Computed values

| Crystal | Space group | Method | Atomic volume [Å³ per atom] |
|---|---|---|---|
| Fe2Co2B | Pmma, orthorhombic | DFT-r2SCAN | 10 |